[DFT (PBEsol)] Cd3SnTe4 (I-42m): formation enthalpy = -0.2 eV/atom